First-principles data

Mg₃Te₂Se in Cc, Gaᵢ; r²SCAN+rVV10, against HSE06's band edges; donor ionization energy ΔE_D from the conduction band edge: 0.54 eV; acceptor level position above E_v: 2.88 eV; depth of the deepest CTL from the closest band edge: 0.54 eV